Simulation summary

The (110) surface of AlCo2W (space group P4/mmm) (3.8 Å slab) was studied in DFT (r2SCAN), where its work function Φ equals 4.6 eV.
The (110) surface of AlZnAgSc (space group F-43m) (4.5 Å slab) was studied in hybrid DFT (HSE06) (remark: doubtful: it includes the strain energy of another functional's geometry), where its specific surface energy equals 1.2 J/m².
Within DFT (r2SCAN), Pt3WRe2Hf6 (space group Cmmm) is found to have an E_f of -0.7 eV atom⁻¹.
Within hybrid DFT (HSE06), the (10-10) surface of PtTi6Ge2 (space group P-62m) (6.2 Å slab) is found to have a calculated E_g of 0.0 eV.
Within DFT (PBEsol), the Sn_{Ga} defect (next to 4 Sb) in ordered GaP0.2Sb0.8 (space group I-4) (1 of 20 replaced) (remark: doubtful) is found to have a substitution energy of 0.7 eV.
Within DFT (PBEsol), the (100) surface of LaNaRb2F6 (space group I4/m) (9.5 Å slab) is found to have a calculated E_g of 4.6 eV.
Within PBEsol+SOC, the (10-10) surface of caesium bromide (CsBr) (space group P6_3/mmc) (12.9 Å slab) is found to have a conduction band minimum below the vacuum level of 1.0 eV.
A nanosheet of Al2Mg2Se5 (space group P-3m1) (1-layer slab) was studied in DFT (PBEsol), where its ionization potential (IP) equals 4.8 eV.
The Sn_{Mg} defect (next to 12 Cu, 1 In and 3 Mg) in InCu8Mg3 (space group P3m1) (1 of 9 replaced) was studied in hybrid DFT (HSE06) (remark: doubtful: it includes the strain energy of another functional's geometry), where its substitution energy equals 0.2 eV.
Within rVV10, the Br_{S} defect (next to 3 Nb) in PtNbS4 (space group P-3m1) (1 of 16 replaced) is found to have a density of states within about 0.4 eV of the Fermi energy of 0.348 states/eV per atom.
Within vdW-DF-C09, a neutral P vacancy (site 1 of 2) in P2S7 (space group P-1) (36-atom cell) (remark: doubtful) is found to have a calculated widest band gap in the vicinity of the Fermi level of 0.669 eV.
The Si_{Sb} defect (3-fold site) in potassium vanadium antimonide (KV3Sb5) (space group P6/mmm) (1 of 15 replaced) was studied in TM (remark: doubtful: it includes the strain energy of another functional's geometry), where its substitution energy equals 0.4 eV.
The I_{Se} defect (site 1 of 4) in tantalum(IV) selenide (TaSe2) (space group P-6m2) (1 of 24 replaced) was studied in SCAN+rVV10 (remark: doubtful: it includes the strain energy of another functional's geometry), where its substitution energy equals 0.2 eV.
Within DFT (r2SCAN), Ni substituting for Si in Co2ZnSi (space group Fm-3m) (1 in 8) is found to have a density of states within about 0.4 eV of the Fermi energy of 0.560 states/eV per atom.
Within DFT (PBEsol), PtLaSi2 (space group C2/c) is found to have a density of states within about 0.4 eV of the Fermi energy of 0.369 states/eV per atom.
The (110) surface of high-pressure orthorhombic iron tetraphosphide (8.9 Å slab) was studied in HISS, where its ionization potential (IP) equals 6.3 eV.
Within mBEEF, the (100) surface of SrO3 (space group Aea2) (8.8 Å slab) is found to have an ionization potential (IP) of 4.4 eV.
The (100) surface of strontium dioxide (SrO2) (space group Immm) (6.3 Å slab) was studied in hybrid DFT (HSE06), where its conduction band minimum below the vacuum level equals 0.9 eV.
The (11-20) surface of Ga2NbZr3C2 (space group P3m1) (8.1 Å slab) was studied in r2SCAN+D3(BJ)+SOC (remark: doubtful: it includes the strain energy of another functional's geometry), where its specific surface energy equals 2.4 J/m².
Within hybrid DFT (HSE06), the (001) surface of AlP (space group P42/mnm) (15.6 Å film) is found to have a calculated E_g of 2.5 eV. Experiment gives bulk AlP (F-43m) a band gap of 2.5 eV (0 K).
The P_{N} defect in antiperovskite InNi3N (doped with 14.3% phosphorus) was studied in DFT (r2SCAN), where its lattice parameter along the a axis equals 3.883 angstrom, its mean distance between the dopant and its 6 nearest neighbours equals 2.153 angstrom and its per-atom volume change ΔV/V_0 equals 3.563 %.
The (11-20) surface of ScYLa2 (space group R3m) (3.5 Å slab) was studied in BEEF-vdW, where its density of states within about 0.2 eV of the Fermi energy equals 2.738 states/eV per atom.
The (10-10) surface of Cd3Gd (space group P6_3/mmc) (11.4 Å slab) was studied in HSEsol, where its calculated E_g equals 0.0 eV.
Within hybrid DFT (HSE06), Cd4HgS4Se (space group Cm) is found to have a calculated smallest valence-to-conduction band gap at the same k-point of 1.459 eV.
Sn5O6 (space group P21/c) was studied in DD-RSH-CAM, where its calculated widest band gap in the vicinity of the Fermi level equals 2.366 eV and its calculated HOMO-LUMO gap equals 2.366 eV.
RuCrMo2N4 (space group P3m1) was studied in r2SCAN+rVV10, where its density of states within about 0.2 eV of the Fermi energy equals 0.604 states/eV per atom.
The (001) surface of CuAgO2 (space group P2_1/c) (7.2 Å slab) was studied in HISS+SOC, where its work function Φ equals 5.9 eV.
Within PET-OMAD-S (machine-learned potential), the (010) surface of NiMoSi (space group Pnma) (9.0 Å slab) is found to have a specific surface energy of 3.0 J/m².
Ca3Mg4Ge4 (space group C2/m) was studied in r2SCAN+rVV10, where its density of states within about 0.4 eV of the Fermi energy equals 0.126 states/eV per atom.
Within SevenNet-l3i5 (machine-learned potential), In5ScSb2Te4 (space group P1) is found to have an E_f of -0.4 eV atom⁻¹.
ordered Zr2.5Ti0.5Sn (space group Pm) was studied in BEEF-vdW, where its mean atomic volume equals 22 Å³/atom.
The Zr_{Ti} defect (site 1 of 2) in Ti3Cu2O8 (space group C2/m) (1 of 6 replaced) was studied in WC (remark: not the ground state; doubtful: it includes the strain energy of another functional's geometry), where its substitution energy equals -0.1 eV.